DFT results

r2SCAN run on monoclinic Sc4AsP3S8Se8 (C2) finished: average Sc-site bond length (4 nearest neighbors) = 2.631 Å